r2SCAN+rVV10 predicts that NbGa<sub>3</sub>(001) on top of tetragonal PbTiO<sub>3</sub>(210) has a shortest film–substrate distance of 2.02 angstrom and an interface dipole Δ of 0.53 eV.
r²SCAN gives a largely disordered Cu<sub>3</sub>Zr/a-ZrO<sub>2</sub> stack, interfacial oxygen 7 nm⁻² (remark: a learned potential made the glass) a work function of the separated electrode of 4.343 eV.
r2SCAN with hybrid band edges predicts that the a-Y<sub>0.8</sub>Ca<sub>0.2</sub>O<sub>1.4</sub>/GaN insulator-semiconductor interface (remark: a learned potential made the glass; this method failed a lab check: barrier for electrons) has a conduction band step from the semiconductor to the insulator of 1.399 eV.
r2SCAN+rVV10 predicts that Cd(0001) on top of MgSc<sub>2</sub>S<sub>4</sub>(100) has a shortest film–substrate distance of 2.69 angstrom.
HSE06 + spin-orbit coupling predicts that GaSb/Cd<sub>0.625</sub>Mg<sub>0.375</sub>S<sub>0.25</sub>Se<sub>0.1875</sub>Te<sub>0.5625</sub> on a (110) GaSb substrate (remark: this method failed a lab check: barrier for electrons) has a conduction band step from the first layer to the second layer of -0.059 eV.
r2SCAN+rVV10 gives the 1L-Bi<sub>2</sub>Se<sub>3</sub>/Cr(110) interface (remark: the sheet didn't stay whole) a work per unit area to rigidly separate the interface of 4.831 J m⁻², an interfacial spacing of 1.882 angstrom, a contact work function of 4.943 eV and a vacuum level with the sheet relative to that without it of 0.029 eV.
r²SCAN gives Al_Si at the WSi<sub>2</sub>(110)/Si(111) interface (impurity sheet density 1.95×10¹⁴ cm⁻²) (remark: the contact is strongly strained; an idealized interface; this method failed its lab check) an energy on the substitutional site in the interior of Si relative to the main interface site of 1.30 eV, an energy for Si-site substitution in the sixth atomic plane of Si with respect to the main interfacial site of 1.25 eV, an energy at the substitutional site in the third Si atomic layer relative to the main interface site of 1.03 eV, a relative energy E<sub>rel</sub> on a lattice site in the 1st atomic plane of Si (main interface site taken as zero) of 0.24 eV, an energy at the Si site in the second atomic layer of WSi<sub>2</sub> relative to the main interface site of 0.00 eV and an energy for Si-site substitution in the WSi<sub>2</sub> interior with respect to the main interfacial site of 0.39 eV.
r2SCAN+rVV10 predicts that Ba<sub>3</sub>V<sub>2</sub>O<sub>8</sub>(0001) on top of CaI<sub>2</sub>(0001) has a work of separation per unit area of 0.19 J m⁻², a shortest film–substrate distance of 3.67 angstrom and an interface dipole Δ of -0.10 eV.
r2SCAN with hybrid band edges predicts that amorphous Ta0.9Be0.1O2.01N0.22 on monolayer WSe2 (remark: a learned potential made the glass; this method failed its lab check) has a conduction band step from the semiconductor to the insulator of 0.131 eV and a valence band step from the insulator to the semiconductor of 2.779 eV.
r²SCAN predicts that a Sc<sub>5</sub>Pb<sub>3</sub>/GaN(0001) Schottky contact has a γ<sub>int</sub> of 0.87 J m⁻².
r2SCAN+rVV10 with dielectric-dependent hybrid r2SCAN band edges predicts that F-43m ZnTe(110) on F-43m CdSe(110) (remark: this method missed its lab check) has a conduction band step from the substrate to the film of 1.47 eV. Experimentally, the interface of ZnTe with CdSe (zincblende) has a conduction band offset of 1.22 eV (in size, film, type II alignment, x-ray photoelectron spectroscopy).
r²SCAN gives an InP<sub>3</sub>/c-BN(001) Schottky contact a γ<sub>int</sub> of 4.30 J m⁻².
r²SCAN predicts that a Lu<sub>3</sub>Pd/a-HfO<sub>2</sub> stack (remark: a learned potential made the glass) has a work function of the separated electrode of 3.143 eV and an unrelaxed W<sub>ad</sub> of 3.927 J m⁻².
r2SCAN+rVV10 gives AgAuF<sub>4</sub>(110) on top of MgSiAs<sub>2</sub>(110) a work of separation per unit area of 2.27 J m⁻², a shortest film–substrate distance of 1.61 angstrom and an interface dipole Δ of -0.09 eV.
r2SCAN with hybrid band edges gives amorphous Al0.5Mg0.5O1.07N0.12 on 4H-SiC (remark: a learned potential made the glass) a valence band step from the insulator to the semiconductor of 1.885 eV.
r2SCAN+rVV10 gives MgSiN<sub>2</sub>(010) on top of GaPO<sub>4</sub>(10-10) a work of separation per unit area of 1.16 J m⁻², a shortest film–substrate distance of 1.77 angstrom and an interface dipole Δ of 0.77 eV.
r²SCAN gives a crystalline V<sub>3</sub>AlN<sub>4</sub>/a-Al<sub>2</sub>O<sub>3</sub> stack, interfacial oxygen 4.5 nm⁻² (remark: a learned potential made the glass) a work function of the separated electrode of 5.826 eV.
r2SCAN with HSE06 band edges predicts that an α-FeSi<sub>2</sub>/Ga<sub>2</sub>AsP(110) Schottky contact (remark: this method failed a lab check: a barrier's change between two contacts on one III–V crystal; this method failed a lab check: a barrier's change between two nitrides or other such compounds on Si or Ge) has an electron injection barrier of 0.99 eV and a hole injection barrier of 0.82 eV.
r2SCAN+rVV10 with HSE06 band edges predicts that Cr(100)/SnSe(010) [Cmcm] (remark: this method failed a lab check: a barrier's change between two metals on one substrate) has an electron injection barrier of 0.22 eV and a hole injection barrier of 0.27 eV.
r2SCAN+rVV10 gives AlPO<sub>4</sub>(0001) on top of Ca<sub>3</sub>BN<sub>3</sub>(110) a work of separation per unit area of 2.38 J m⁻², a shortest film–substrate distance of 1.78 angstrom and an interface dipole Δ of 2.23 eV.
r2SCAN+rVV10 gives CdAs<sub>2</sub>O<sub>6</sub>(10-11) on top of YOF(0001) a work of separation per unit area of 0.77 J m⁻², a shortest film–substrate distance of 1.96 angstrom and an interface dipole Δ of 0.62 eV.
r2SCAN+rVV10 predicts that the polar orthorhombic hafnia-type ZrO<sub>2</sub>(210)–AgMg(110) interface has an interfacial separation of 1.65 angstrom.
r2SCAN+rVV10 gives Cu<sub>3</sub>Ge(100) on top of PbSe(111) (remark: this method failed a lab check: work of separation) a work of separation per unit area of 0.53 J m⁻².
r2SCAN+rVV10 predicts that the 1L-h-BN/Ir(100) interface has a work per unit area to rigidly separate the interface of 0.486 J m⁻², an interfacial spacing of 3.311 angstrom, a contact work function of 5.739 eV and a vacuum level with the sheet relative to that without it of -0.952 eV.